Simulation summary

RhIrGe₂ (#11)
functional: r2SCAN
perceptual lightness L*: 73
a*: 0.00
b*: -2
colour coordinate C* (CIELAB): 2

Ba₃Au₃Zn₂ (#63)
functional: r2SCAN
hyperbolic window width: 0.00 eV
average interband dielectric loss factor ε″ over the 800–2500 nm band: 36

AgPuBr₄ (#12)
functional: r2SCAN+rVV10 shifted to the HSE06 gap
index of refraction for a-polarized light (589 nm): 1.93
real part of the refractive index for E ∥ b at 589 nm: 2.01
refractive index at 589 nm nearly normal to the ab plane: 2.01

BaCaZnSe₃ (#63)
functional: r2SCAN+rVV10
theoretical band-gap energy: 2.20 eV

Ag2P3O9 (P63/mcm)
functional: r2SCAN
Ag-site Vzz: 4.11 ×10²¹ V/m²
electric field gradient asymmetry η at the silver nucleus: 0.00
P-site Vzz: -7.41 ×10²¹ V/m²
electric field gradient asymmetry η at the phosphorus nucleus: 0.92

La₂CoCuC (#123)
functional: r2SCAN
remark: metallic, and in good metals electrons carry most of the heat
ratio of bulk modulus to shear modulus: 2.20
longitudinal wave velocity: 4.52 km s⁻¹
transverse sound velocity: 2.40 km s⁻¹
average sound velocity: 2.69 km s⁻¹
θ_Debye: 292 K
minimum lattice contribution to the thermal conductivity: 0.69 W/(m·K)

CuFeBr2Cl2 (C2)
functional: r2SCAN+U+rVV10
electron band mass: 4.20 m₀

WFe5Ir6 (Immm)
functional: r2SCAN
largest spin magnetic moment in an atom-centered sphere: 3.27 μ_B